Compound  Space group  System  Method  Result
ZnIn₅  R32, #155  biaxially strained by +1% in the (0001) plane  r2SCAN meta-GGA  volume 25 Å³ per atom
Cu₂NBr  C2, #5  lattice parameters set to Cu₂NCl values  DFT-LDA  computed VBM–CBM gap 0.0 eV